Simulation summary

* polar Pca2₁ phase of HfO₂ with 75 cat.% Zr, unstressed, a single quasi-random Zr₂₄Hf₈O₆₄ supercell, uniform P reversal in which polar and spacer layers trade places: LDA (remark: not checked against measurements) E_reversed − E_initial (dopants fixed in place) 0.1 meV per formula unit, ferroelectric polarization P_s along c, half of the total reversal 2P_s 56.5 μC/cm2